compound, symmetry, case, method, result
GaNbO₄, #109, -, r2SCAN meta-GGA, mean electron effective mass 1.16 m_e
TaBSe, R-3m, "sheet, 2 layers", HSEsol, computed band gap 0.00 eV